Calculated properties

* monoclinic Ca2HfRuO6 in #12: vdW-DF2 magnetic moment 0.20 μ_B/atom